DFT results

film of gallium antimonide (110) [F-43m] on silver aluminum telluride (110) [I-42d], coincidence cell 3 by r2SCAN+rVV10 with dielectric-dependent hybrid r2SCAN band edges (remark: this method missed its lab check) → hole barrier from GaSb into AgAlTe2 0.97 eV, electron barrier from AgAlTe2 into GaSb -0.74 eV
film of calcium orthogermanate (010) [Pnma] on zinc sulfide (110) [F-43m] by r2SCAN+rVV10 with HSE06 band edges → hole barrier from Ca2GeO4 into ZnS -1.75 eV, electron barrier from ZnS into Ca2GeO4 0.30 eV
film of gallium nitride (110) [F-43m] on barium zinc fluoride (110) [Cmc21] by r2SCAN+rVV10 with HSE06 band edges → hole barrier from GaN into BaZnF4 2.12 eV, electron barrier from BaZnF4 into GaN -2.04 eV
film of InGaAs2(100) [P-4m2] [zincblende (110)] on silver gallium selenide (101) [I-42d] by r2SCAN+rVV10 with HSE06 band edges → hole barrier from InGaAs2 into AgGaSe2 0.55 eV, electron barrier from AgGaSe2 into InGaAs2 -0.28 eV